Simulation summary

r²SCAN-D4//ωB97X-D3(BJ) gives the vapor-phase ligand metathesis of AlH(CH3)2 with SiCl(CH3)3 giving AlH(CH3)Cl and Si(CH3)4 (remark: not checked against measurements) an activation enthalpy ΔH‡ at 298 K for the singlet pathway from isolated reactants of 77.1 kJ/mol.

DD-r²SCAN gives Ni on Zn's site in ZnTe (F-43m) (in its lowest form at each charge) (remark: not checked against measurements) a relaxation volume of the defect with charge 0 of -3.4 Å^3, a dE_f/dε for biaxial strain in the (001) plane, tension positive, q = 0 of 10 meV/%, a strain derivative of the defect formation energy for uniaxial stress along [110] (tensile strain positive), charge state 0, minimum over defect orientations of -4 meV/% and a rate of change of the formation energy with uniaxial-stress tensile strain along [110], q = 0, highest value over orientations of 14 meV/%.

transition-state theory on rev-vdW-DF2//r²SCAN+rVV10 gives the reaction O-H* + Si2Cl6 → O-Si(SiCl3)Cl2* + HCl (first ligand exchange; SiCl3 = trichlorosilyl) on hydroxylated bixbyite In2O3(111) surface with a bridging OH density of 3.4 nm⁻² (periodic surface cell, 1.78 nm²) (remark: r2SCAN+rVV10 missed its lab check on barriers; a more strongly bound state lies off this path; other bonds change too) a log10(k/s⁻¹) from the adsorbed state at 100 °C of 6.4, a log10(k/s⁻¹) from the adsorbed state at 200 °C of 7.6, a log10(k/s⁻¹) from the adsorbed state at 300 °C of 8.3 and a log10(k/s⁻¹) from the adsorbed state at 400 °C of 8.8.

r2SCAN meta-GGA gives an O atom (bonded to 1 In and 3 Zn; 3.21 Å from the defect) at an O vacancy holding one H (charge -1; as H on metal; the missing O was bonded to 1 In and 3 Zn; nearest metals Zn at 1.9 Å, Zn at 2.1 Å, Zn at 2.1 Å, In at 2.2 Å and Zn at 3.1 Å) in amorphous oxide of In and Zn in the atomic ratio 1:3 (remark: not checked against measurements; a learned potential made the glass; it may ionize in a larger cell; metals trap two of the electrons, and in HSE06 such forms are almost never as stable as charge +1; without the cell's charged background, about 0.2 eV higher per unit of positive charge; with the core hole its sign may differ) an initial-state oxygen 1s core-electron binding energy minus its mean value in the film without defects of 0.12 eV and a defect-induced initial-state shift in the O 1s binding energy of the same atom of -0.09 eV.

ωB97X-D3(BJ) predicts that the gas-phase ligand exchange Ta((CH3)3CN)(N(CH3)2)3 + BCl3 → Ta((CH3)3CN)(N(CH3)2)2Cl + BCl2N(CH3)2 has a Ta–N bond distance (reacting bond, first reactant) of 2.00 Å, a Mayer bond order (MBO) of the reactive Ta–N bond in the first reactant of 1.06, a Ta Hirshfeld charge (first reactant) of 0.67 e, a B–Cl bond length (reacting bond, second reactant) of 1.74 Å, a Mayer bond order of the reacting B-Cl bond in the second reactant of 1.33 and a Hirshfeld partial charge on the B atom of the second reactant of 0.16 e.

PBEsol ΔSCF on r²SCAN+rVV10 geometries gives a C atom (bonded to 2 H, O and C; C-O 1.45 Å, C-C 1.51 Å; one of 2 alike) of intact adsorbed Si(OEt)4 on bare β-Si3N4 (0001) surface (coverage 0.67 × 10¹⁴ cm⁻²) (remark: its lab check passed, but had no case like this; the surface is metastable, as it has a lower form; partly dissociated, with a bond stretched by over 18%) an EB(C 1s) (adsorbate-free surface E_vac = 0, calibrated to one experimental line) of 292.04 eV.

PBEsol ΔSCF on r²SCAN+rVV10 geometries gives a surface O atom (bonded to H and 2 La, and to Al of the adsorbate; 0.2 Å above the adsorbate-free surface's top heavy atom) beside the adsorbed product of the step O-AlMeCl* + H2O → O-AlCl(OH)* + CH4 (earlier: AlMe2Cl monomer binds at O-H and loses Me as CH4) on hydroxylated h-La2O3(0001) with 10.0 OH nm⁻² (coverage 0.83 × 10¹⁴ cm⁻²) (remark: its lab check passed, but had no case like this; one of several forms of this termination; the surface is metastable, as it has a lower form; the product may have lower forms; a little less sure, as it converged slowly) an EB(O 1s) (adsorbate-free surface E_vac = 0, calibrated to one experimental line) of 535.69 eV.

r2SCAN meta-GGA gives Be on In's site next to Si on In's site in zinc-blende InP (F-43m) (charge 0) (remark: such values missed their lab check, which had only other elements; one k-point can split like atoms by about 0.3 eV) an initial-state P 2p BE shift vs. pristine bulk (one atom, 1.2 Å from defect center) of 0.27 eV, an initial-state ΔEB(P 2p) w.r.t. perfect crystal (avg. of 2 atoms at r = 3.1 Å from defect center, lower-valued of 2 site types at this r) of -0.21 eV, an initial-state ΔEB(P 2p) w.r.t. perfect crystal (avg. of 2 atoms at r = 3.1 Å from defect center, higher-valued of 2 site types at this r) of 0.40 eV, an average change in indium 3d binding energy from its perfect-crystal value for 4 atoms 3.5 Å from the defect center (initial-state approximation) of 0.10 eV, a P 2p binding energy shift from the defect-free crystal in the initial-state approximation, for one atom 4.1 Å from the defect centre (lower value of 2 site types at this distance) of -0.19 eV and an initial-state P 2p core-level shift (CLS, binding-energy scale) from pristine bulk for one atom in the shell 4.1 Å from the defect center, higher in value of the shell's 2 site classes of 0.47 eV.

LAK on r²SCAN geometries gives a Ga atom (with a share of the trapped electrons; neighbours O at 1.87, 1.87 and 1.88 Å; nearest metal In at 2.66 Å; 1.64 Å from the defect) at an O vacancy (charge 0; the missing O was bonded to 2 In and 2 Ga; nearest metals Ga at 1.6 Å, In at 1.8 Å, In at 2.5 Å, Ga at 2.8 Å and Zn at 2.9 Å) in amorphous In-Ga-Zn oxide (In:Ga:Zn = 2:3:1) (remark: such values missed their lab check; a learned potential made the glass; the sign means little, as η is near 1) a NQCC C_Q for Ga-71 of -17.9 MHz and an asymmetry ηQ of the quadrupole coupling tensor of 0.86.

ωB97M-V//ωB97X-D3(BJ) predicts that the product complex of the gas-phase reaction CoCp2 + Si(NH2)4 → Co(NH2)Cp + Si(NH2)3(cyclo[CHCHCHCHCH]) (doublet; second reactant: a molecular model of an amino group; surface modeled: silicon nitride) (remark: not checked against measurements) has a ΔH_298 with respect to the isolated reactants of 91.9 kJ/mol.

LAK on r²SCAN geometries gives an O atom (of a hydroxyl; neighbours In at 2.21 Å (which has 6 O), In at 2.24 Å (5 O), In at 2.37 Å (6 O); H at 0.992 Å; 0.99 Å from the defect) at interstitial H (charge +1; as a hydroxyl; nearest metals Ga at 2.5 Å, In at 2.6 Å, In at 2.6 Å, In at 2.9 Å and In at 3.1 Å) in amorphous mixed oxide of indium, gallium and zinc in the atomic proportions 5:1:3 (remark: such values missed their lab check; a learned potential made the glass) a ¹⁷O quadrupolar coupling constant C_Q of -5.17 MHz and an asymmetry ηQ of the quadrupole coupling tensor of 0.46.

rev-vdW-DF2 predicts that Al-terminated γ-TiAl(110) with one Al atom replaced by H at a depth of 2.7 Å (indices of the four-atom cell, H sits at the side of the vacancy, whose formation is included) has a height h of H above the top atoms of the bare surface of -2.78 Å, an off-site displacement of H of 1.45 Å, a H–Ti nearest-neighbour distance of 2.02 Å, a Bader effective charge of H of -0.58 e and a largest host-lattice atomic displacement u_max of 0.13 Å.

HSE06 (relaxed in HSE06) gives interstitial F in non-crystalline In-Ga oxide of metal ratio In:Ga = 1:2 (mean value over the sites) (remark: a learned potential made the glass; not checked against measurements; a lower hop is often missed; one hop doesn't show how mobile it is) a lowest single-jump migration energy of F (charge -1) of 1.08 eV.

transition-state theory with Eckart tunneling on PW6B95-D3(BJ)//ωB97X-D3(BJ) predicts that the gas-phase abstraction Co(Me-amd)2 + OH → Co(CH3NC(CH2)NCH3)(Me-amd) + H2O (Me-amd: N,N'-dimethylacetamidinate) (remark: not checked against measurements; overstated, as the saddle lies below the reactants) has a log10 k at 100 °C (high-pressure limit, k in cm³ molecule⁻¹ s⁻¹) of -9.3, a log10 k at 200 °C (high-pressure limit, k in cm³ molecule⁻¹ s⁻¹) of -9.4, a log10 k at 300 °C (high-pressure limit, k in cm³ molecule⁻¹ s⁻¹) of -9.8 and a log10 k at 400 °C (high-pressure limit, k in cm³ molecule⁻¹ s⁻¹) of -10.2.

r²SCAN+rVV10 predicts that one Br atom on defective freestanding ML 1H-MoS2 (single S vacancy in the top plane) (TS geometry for crossing the membrane) (remark: bonds of the sheet break open) has a height above the mid-plane of the sheet of -0.80 Å, a Bader effective charge of Br of -0.35 e, a magnetic moment in the PAW sphere of Br of 0.01 Bohr magnetons, a minimum guest-to-sheet bromine–molybdenum distance r_min of 2.43 Å, a largest sheet-atom displacement of 1.57 Å and a ΔE_def of the membrane of 7.71 eV.

HSE06 at r²SCAN's lattice gives a nearest-neighbor As_Ga–H_i pair in ZB gallium(III) arsenide (charge +1, C3v symmetry, local vibrational mode: the 2nd highest of 2, a bend or wag of H across its bond to As, 2-fold degenerate) a harmonic vibrational frequency (64-site supercell, single k-point) of 726 cm^-1.

DFT (PBEsol) predicts that a lone Sb adatom at a square-microfaceted A step on Re(0001) has a relative energy of the lower-edge step site (terrace = 0) of -1.159 eV.

rev-vdW-DF2 gives the band of the bend of NH bonded to C and two Mo (mixed with the bend of CH bonded to two C and two Mo; the highest in wavenumber of 3 such; one mode per cell) at the reacting site after the step aniline → NHPh* + H* (aniline dissociates at a bond to H) on bare molybdenum (110) substrate (supercell cross-section 1.1 nm²) (remark: not checked against measurements; the product may have lower forms) an IIR per cell (E ⊥ surface) of 1.4 km/mol.

r²SCAN+rVV10 gives Cl2 on the hydroxylated (001) facet of monoclinic-phase HfO2 bearing 7.6 bridging OH nm⁻² (intact molecule, surface coverage 0.95 nm^-2) (remark: not checked against measurements) an adsorption energy, negative when adsorption is favourable of -0.62 eV.

r²SCAN-D4/SMD//B3LYP-D4 gives the breaking of the W-O bond in a cluster model of WO3, WO2(OH)-OWO2OH, on reaction with H3PO4 in the aqueous phase (explicit solvation +1 H₂O, etchant 1 mol·L⁻¹, initial binding of the incoming group at the metal) (remark: this method missed its lab check; includes the metal's uptake of water; the metal may hold too few waters; forms with a further bridge, which can be much lower, were left out) a relative free energy of the product complex (PC) at 25 °C, with the sum of the isolated reactants set to zero of -8.8 kJ/mol.

PBEsol (partly with r²SCAN force constants) + T-matrix and Boltzmann transport predicts that a Cr_Zn center in wurtzite zinc(II) oxide (P63mc, No. 186) (defect charge +1, spin moment 3 μB, concentration 1·10²⁰ cm⁻³, neglecting scattering by free electrons and holes) (remark: the same calculation in r2SCAN missed its lab check on dopants that give free carriers; the defect's scattering is probably a little low; leaves out scattering by the defect's spin or reorientation; the force constants are rough; sensitive to a small gap between the defect's levels) has an average rate of phonon scattering by defects at 1.5 THz from bond-stiffness changes alone of 19 ns⁻¹, an average rate of phonon scattering by defects at 2 THz from bond-stiffness changes alone of 57 ns⁻¹, an average rate of phonon scattering by defects at 3 THz from bond-stiffness changes alone of 57 ns⁻¹ and an average rate of phonon scattering by defects at 4 THz from bond-stiffness changes alone of 43 ns⁻¹.

r²SCAN+rVV10 gives the band of the scissor of CH2 bonded to two C (the lower in wavenumber of 2 such; one mode per cell) at the reacting site after the step Ru(EtCp)2 → C14H17Ru* + H* (Ru(EtCp)2 dissociates at a C-H bond of an ethyl's CH3) on Ir(111), with a quarter layer of O in fcc hollows (2×2) (supercell cross-section 1.0 nm²) (remark: such values missed their lab check in r2SCAN+rVV10; the product may have lower forms) a band position (harmonic approximation) of 1388 cm^-1 and a harmonic wavenumber after deuteration (H → D) of 1039 cm^-1.

HISS predicts that a vacancy of P in zinc-blende GaP (F-43m) (net spin 0 μB at charge +1 and 1 μB at charge 0) (remark: one charge is never the lowest (negative U); this method missed its lab check) has a charge-state transition level (+/0) referenced to the VBM of 1.64 eV and a donor ionization energy (+/0) of 0.90 eV.

transition-state theory on r²SCAN+rVV10 with PBEsol's prefactor gives a single Co atom adsorbed at the B step edge (triangular microfacet) of Zr(0001) (remark: this method missed its lab check on barriers; functionals disagree on its spin; the slab's magnetism may be an artefact; only a scale, as the barrier is under 3 kT) an edge-diffusion jump rate per path along the base of the step at 250 °C of 1.3e+11 s⁻¹ and an edge-diffusion jump rate per path along the base of the step at 400 °C of 2.5e+11 s⁻¹.

r2SCAN meta-GGA gives N migration by the interstitial mechanism in rutile SnO2 (P42/mnm) (path: the lowest for long-range travel along one line, charge +1) (remark: a change of spin could lower the barrier; a rival form or path lies close; not checked against measurements) a migration volume ΔVm = ∂Em/∂P of -3.1 Å^3.

LAK with a full core hole on r²SCAN geometries gives an O atom (neighbours Ga at 1.90 Å (which has 4 O), Zn at 1.93 Å (3 O), Zn at 2.14 Å (4 O), In at 2.19 Å (5 O)) in amorphous-phase InGaZnO4 (non-defective cell, melt-quench realization 1, spectrum broadened by 1 eV, photon energies calibrated using the experimental ZnO peak) (remark: not checked against measurements; a learned potential made the glass) an oxygen K-edge photoabsorption cross section at peak 1 of 3 of 1.61 Mb, an O K-edge XAS peak cross-section (peak 2 of 3) of 0.49 Mb and a peak absorption cross section σ_peak at the oxygen K edge (3rd peak out of 3) of 0.48 Mb.

HSE06 ΔSCF on r²SCAN+rVV10 geometries gives a C atom (in a molecule with no bond to the surface; bonded to 3 H and C; one of 2 alike) of intact adsorbed iPrOH on α-cristobalite SiO2 (101) with silanol number αOH = 4.9 nm⁻² (single silanols) (coverage 0.61 × 10¹⁴ cm⁻²) (remark: not checked against measurements) a core-level C 1s binding-energy shift relative to C bonded to 3 H and C in gaseous iPrOH, a mean over 2 such atoms of 0.07 eV.

r2SCAN meta-GGA gives an In atom (neighbours O at 2.11, 2.16 and 2.18 Å; H at 2.05 Å; nearest metal Zn at 2.78 Å; 1.63 Å from the defect) with the most spin in its sphere at an O vacancy holding one H (charge 0; as H on metal; the missing O was bonded to 1 In, 1 Ga and 2 Zn; nearest metals In at 1.6 Å, Zn at 2.3 Å, Zn at 2.4 Å, Ga at 2.4 Å and Ga at 3.5 Å) in amorphous mixed oxide of indium, gallium and zinc in the atomic proportions 1:1:2 (remark: a learned potential made the glass; this form is never the stable one in HSE06) a local s spin magnetization inside the PAW sphere of 0.117 electrons, an α minus β p-electron population in the atom's PAW sphere of 0.059 electrons and a d spin density integrated over the atom's PAW sphere of 0.006 electrons.

r2SCAN meta-GGA predicts that a (311) slab of Rh (rhodium metal) (Fm-3m, No. 225) (16.0 Å slab model cut between planes separated by 1.15 Å, positions optimized in a (1×1) cell, rhodium site 2.16 Å deeper than the outermost atom) (remark: r2SCAN probably overstates the clean faces' magnetism) has an atomic displacement along the outward surface normal from the bulk-truncated position of -0.02 Å, a displacement parallel to the surface from the ideal bulk site of 0.02 Å, a QTAIM atomic charge of 0.02 e and a minimum Rh-Rh distance of 2.586 Å.

RPBE predicts that diffusion of the pair of substitutional Ni and a vacancy on Al sites in bulk CsCl-type IrAl (remark: not checked against measurements) has a migration energy of 2.70 eV.

rev-vdW-DF2 predicts that the band of the C-H stretch of CH3 bonded to N (mixed with the antisymmetric C-H stretch of CH3 bonded to N; the 2nd highest in wavenumber of 3 such; one mode per cell) at the reacting site after the step O-H* + Hf(NMe2)4 → O-Hf(NMe2)3* + HNMe2 on AlN(10-10) surface with each top-layer Al capped by one OH and each top-layer N by one H (supercell cross-section 0.9 nm²) (remark: the product may have lower forms) has a band position (harmonic approximation) of 2869 cm^-1.

harmonic transition-state theory on optB88-vdW//rev-vdW-DF2 predicts that the reaction CH3CHCHNCH3* → CH3CCHNCH3* + H* on Al/Cu-terminated θ-CuAl2(101) (remark: the same calculation in rev-vdW-DF2 missed its lab check on barriers; the surface itself rearranges) has a base-10 logarithm of the per-site reverse rate constant in s⁻¹ at 300 °C and unit coverages of 6.0.